Simulation summary

- a-HfO2 slab with 6.7 surface OH per nm², reaction O-H* + Ru(EtCp)2 → O-Ru(EtCp)* + EtCpH (Ru(EtCp)2 = bis(ethylcyclopentadienyl)ruthenium) at a full inhibitor layer of butanethiol (bound by BuSH + OH* → C4H9S* + H2O; 3.3 per nm²), cell footprint 1.19 nm²: rev-vdW-DF2//r²SCAN+rVV10 (remark: not checked against measurements; from a constrained structure, not a true saddle; one patch of a glass that a learned potential made) transition-state energy relative to the separated reactants 1.03 eV, activation barrier from the adsorbed state 1.72 eV, ΔE_TS = E_TS(with inhibitor) − E_TS(without inhibitor), best site on each surface 0.21 eV
- a-SiCN:H (39 at.% H, Si36N22C28H54), reaction Si-C + HBr → Si-Br + H-C of one molecule with one Si-C bond, lowest located in a site search for this bond type: PBE0-D3(BJ) on r²SCAN+rVV10 geometries (remark: barely checked against measurements; the glass is a bond-switching model; probably about 0.2 eV too low, to judge by coupled cluster on molecules; the molecule may have easier ways to react) energy of the transition state with respect to the separated reactants (free molecule and glass) -0.22 eV
- clean (001) surface of silicon with 2×1 periodicity, reaction PH3(g) → PH2* + H* (dissociative adsorption; PH2 goes to the Si atom and H to the As atom) at the two atoms of one dimer (bare Si and bare As), cell cross-section 2.36 nm² parallel to the surface: RPBE//r²SCAN+rVV10 (remark: r2SCAN+rVV10 missed its lab check on barriers; a higher saddle may lie on the way) transition-state energy relative to the separated reactants 0.49 eV, reverse activation energy 1.09 eV
- amorphous Si3N4, surface groups: 4.3 NH2/nm² + 4.3 NH/nm², reaction N-H* + WOCl4 → N-WCl4(OH)*, cell footprint 1.16 nm²: optB88-vdW//r²SCAN+rVV10 (remark: r2SCAN+rVV10 missed its lab check on barriers; its edge-sharing tetrahedra may be unusually reactive; one patch of a glass that a learned potential made; other bonds change too; the slab has a lower form) transition-state energy relative to the separated reactants -0.61 eV
- Cu2O(100) with 5.6 bridging OH/nm² (model of native copper oxide), reaction HfCl4 → HfCl3* + Cl* at a full inhibitor layer of butanethiol (bound by BuSH + OH* → C4H9S* + H2O; 5.6 per nm²), less one molecule per cell,, cell footprint 1.43 nm²: r²SCAN+rVV10 (remark: not checked against measurements; from a constrained structure, not a true saddle; the top may be a constrained point on the way into the layer) transition-state energy relative to the separated reactants 0.42 eV, ΔE_TS = E_TS(with inhibitor) − E_TS(without inhibitor), best site on each surface 1.65 eV
- Ru(0001) (clean surface), reaction [C4H11O3P]* + Ru(dmbd)(CO)3 → [C4H11O3P]Ru(dmbd)(CO)2* + CO (Ru(dmbd)(CO)3 = tricarbonyl(2,3-dimethylbutadiene)ruthenium) at a full inhibitor layer of butylphosphonic acid (bound by BuPO3H2 → PC4H10O3* + ½ H2; 5.7 per nm²), less one molecule per cell,, cell footprint 1.57 nm²: optB88-vdW//r²SCAN+rVV10 (remark: not checked against measurements; a higher saddle may lie on the way; a spectator ligand has slipped on or left its metal; the reference layer relaxed to a lower form) transition-state energy relative to the separated reactants 2.21 eV, activation barrier from the adsorbed state 2.83 eV
- Pt(111) (clean surface), reaction HfCp2Cl2 → C10H9Cl2Hf* + H* (by C-H scission; HfCp2Cl2 = dichlorobis(cyclopentadienyl)hafnium), cell footprint 1.07 nm²: r²SCAN+rVV10 (remark: this method missed its lab check on barriers; a lower path may exist; its electronic state is in doubt) transition-state energy relative to the separated reactants -1.21 eV
- a-SiO2 slab with 4.1 surface OH per nm², reaction [CHO2]* + Ru(tmm)(CO)3 → [CHO2]Ru(tmm)(CO)2* + CO (Ru(tmm)(CO)3 = tricarbonyl(trimethylenemethane)ruthenium) at a full inhibitor layer of HCOOH (bound by HCOOH + OH* → CHO2* + H2O; 4.1 per nm²), cell footprint 1.45 nm²: ωB97M-V//r²SCAN+rVV10 (remark: not checked against measurements; an unconfirmed saddle; one patch of a glass that a learned potential made; the slab has a lower form) transition-state energy relative to the separated reactants 1.25 eV, activation barrier from the adsorbed state 1.82 eV
- a-Al2O3 slab with 7.2 surface OH per nm², reaction O-H* + AlMe2(OiPr) → O-AlMe(OiPr)* + CH4 (AlMe2(OiPr) = isopropoxodimethylaluminium) at a full inhibitor layer of (dimethylamino)trimethylsilane (bound by SiMe3(NMe2) + H* → SiC3H9* + C2H7N; 2.7 per nm²), less one molecule per cell,, cell footprint 1.11 nm²: r²SCAN+rVV10 (remark: not checked against measurements; one patch of a glass that a learned potential made; the slab has a lower form) transition-state energy relative to the separated reactants -1.71 eV, activation barrier from the adsorbed state 0.69 eV, ΔE_TS = E_TS(with inhibitor) − E_TS(without inhibitor), best site on each surface 0.19 eV, adsorbed-product state energy with respect to the isolated reactants -2.69 eV, net reaction energy with reactants and products at infinite separation -3.62 eV
- bare W(110), reaction [C2H6N]* + Hf(OiPr)4 → OiPr* + [C2H6N]Hf(OiPr)3 (Hf(OiPr)4 = tetraisopropoxohafnium) at a full inhibitor layer of bis(dimethylamino)dimethylsilane (bound by SiMe2(NMe2)2 → SiC4H12N* + C2H6N*; 1.3 per nm²), 1.48 nm² cell: r²SCAN+rVV10 (remark: not checked against measurements; from a constrained structure, not a true saddle) transition-state energy relative to the separated reactants 0.98 eV, activation barrier from the adsorbed state 1.95 eV
- a-InGaZnO4 slab with 6.9 surface OH per nm², reaction O-H* + Ru(EtCp)2 → O-Ru(EtCp)* + EtCpH (Ru(EtCp)2 = bis(ethylcyclopentadienyl)ruthenium) at a full inhibitor layer of butanethiol (bound by BuSH + OH* → C4H9S* + H2O; 5.2 per nm²), cell footprint 1.16 nm²: r²SCAN+rVV10 (remark: not checked against measurements; from a constrained structure, not a true saddle; one patch of a glass that a learned potential made; the slab has a lower form) transition-state energy relative to the separated reactants 5.48 eV, activation barrier from the adsorbed state 6.17 eV, ΔE_TS = E_TS(with inhibitor) − E_TS(without inhibitor), best site on each surface 4.86 eV
- Cu(111) (clean surface), reaction HfI4 → HfI3* + I* at a full inhibitor layer of acetic acid (bound by AcOH → C2H3O2* + ½ H2; 6.7 per nm²), cell footprint 1.48 nm²: rev-vdW-DF2//r²SCAN+rVV10 (remark: not checked against measurements; a higher saddle may lie on the way; from a constrained structure, not a true saddle; the inhibitors move aside, over an unknown barrier; the top may be a constrained point on the way into the layer) transition-state energy relative to the separated reactants 0.38 eV, ΔE_TS = E_TS(with inhibitor) − E_TS(without inhibitor), best site on each surface 2.35 eV
- amorphous fluorinated silicon oxide (SiOF) with 7 at.% fluorine (simulation cell Si36F8O68), reaction Si-O + HCl → Si-Cl + H-O of one molecule with one Si-O bond, average of 3 typical bonds: r²SCAN on r²SCAN+rVV10 geometries (remark: barely checked against measurements; the glass is a bond-switching model; probably about 0.2 eV too low, to judge by coupled cluster on molecules; at some sites the attacked bond doesn't fully break) energy of the transition state with respect to the separated reactants (free molecule and glass) 1.91 eV, activation energy E_a from the lowest-energy pre-reaction state at the bond 1.63 eV
- porous OSG (SiCOH) with CH3/Si = 2/3 (Si27C18O45H54 cell), reaction Si-CH3 + H2 → Si-H + CH4 of one molecule with one Si-CH3 bond, one bond selected for low E_TS, r = 1.84 Å, θ(Si–C–X) = 109°/111°/112°, nearest neighbors of attacked Si: 3 O and 1 C, of leaving C: 3 H and 1 Si: r²SCAN+rVV10 (remark: barely checked against measurements; the glass is a bond-switching model; other bonds change too; probably about 0.2 eV too low, to judge by coupled cluster on molecules) energy of the transition state with respect to the separated reactants (free molecule and glass) 2.90 eV, activation energy E_a from the lowest-energy pre-reaction state at the bond 2.96 eV
- a-Ta2O5 slab with 4.7 surface OH per nm², reaction Ru(tmm)(CO)3 → Ru(tmm)(CO)2* + CO (Ru(tmm)(CO)3 = tricarbonyl(trimethylenemethane)ruthenium) at a full inhibitor layer of bis(dimethylamino)dimethylsilane (bound by SiMe2(NMe2)2 + H* → SiC4H12N* + C2H7N; 3.1 per nm²), cell footprint 1.27 nm²: r²SCAN+rVV10 (remark: not checked against measurements; from a constrained structure, not a true saddle; one patch of a glass that a learned potential made; the slab has a lower form) transition-state energy relative to the separated reactants 3.85 eV, activation barrier from the adsorbed state 4.29 eV, ΔE_TS = E_TS(with inhibitor) − E_TS(without inhibitor), best site on each surface 3.16 eV
- Si-rich hydrogenated amorphous silicon nitride (a-SiN:H, 13 at.% H, Si52N56H16 supercell), reaction Si-N + H2 → Si-H + H-N of one molecule with one Si-N bond, one Si–N bond (1.79 Å) chosen for a low-lying TS, with 2 N and 2 Si around the attacked Si and 3 Si around the leaving N, whose other bonds lie at 112° and 115° to it: r²SCAN on r²SCAN+rVV10 geometries (remark: barely checked against measurements; the glass is a bond-switching model; probably about 0.2 eV too low, to judge by coupled cluster on molecules; the attacked bond doesn't fully break) energy of the transition state with respect to the separated reactants (free molecule and glass) 1.42 eV, activation energy E_a from the lowest-energy pre-reaction state at the bond 1.09 eV